First-principles data

compound	space group	case	method	remark	result
gas-phase dissociative electron attachment e⁻ + n-C5H12 → CH3CH2CHCH2CH3 + H⁻	-	parent molecule: pentane	B2GP-PLYP-D3(BJ)//ωB97X-D3(BJ)	not checked against measurements	thermodynamic energy threshold E<sub>thr</sub> at 0 K 3.57 eV
monoclinic ZrO2	P21/c	Sb on Zr's site, charge 0, spin 1/2, about C1 symmetry, nucleus: O with 3 Zr at 2.15 to 2.27 Å and 1 Sb at 2.28 Å, 2.28 Å from the atom with the most spin	hybrid DFT (HSE06)	this charge is never the stable one	oxygen-17 hyperfine interaction tensor eigenvalue closest to zero -36.6 MHz; intermediate-magnitude principal value of the ¹⁷O hyperfine tensor -36.8 MHz; largest-magnitude principal value of the ¹⁷O hyperfine tensor -63.7 MHz; A<sub>iso</sub>^core(¹⁷O) 6.75 MHz
bare (001) face of tetragonal-phase SrTiO<sub>3</sub>, terminated by a SrO plane	-	etch step PF3(g) → F (on 3 Sr and 1 Ti) + PF2 (on 1 O and 2 Sr) (PF3 breaking its P-F bond), 1.21 nm^2 surface supercell	rev-vdW-DF2//r2SCAN+rVV10	not checked against measurements	product energy with respect to the separated reactants -2.87 eV
cubic W	Im-3m	Al randomly substituted for W, 6.0 defects per 100 lattice sites	r2SCAN on PBEsol geometries	-	estimated relative weight of W states in the Fermi-level PDOS 100 %; estimated relative weight of Al states in the Fermi-level PDOS 0.0 %